| formula | symmetry | functional | result |
|---|---|---|---|
| Sc2ZrNiAu2Al3 | Amm2 | DFT-r2SCAN | number of 3d electrons per scandium atom in filled states 1.8; occupied Sc 3d band centre relative to E_F -2.10 eV; number of 4d electrons per zirconium atom in filled states 3.1; occupied Zr 4d band centre relative to E_F -2.21 eV; number of 3d electrons per nickel atom in filled states 8.9; occupied Ni 3d band centre relative to E_F -2.25 eV |
| NaPb₂MoF₈ | P2/m | r2SCAN+U shifted to the HSE06 gap | n(589 nm) at 28° from the a axis 1.74; n (λ = 589 nm, E at 34° to c) 1.76; RI at 589 nm (along b) 1.77 |
| La₂PdCu₆Al₃ | P2/m | DFT-r2SCAN | cell volume per atom 16.7 A^3/atom |
| La₇YAl₈O₂₄ | Pm3̄m | r2SCAN with spin–orbit coupling | valence-band spin splitting 0.00 meV; linear-in-k valence-band spin-splitting parameter 0.00 eV Å; conduction band spin-splitting energy 0.00 meV; CB spin-splitting coefficient α 0.00 eV Å |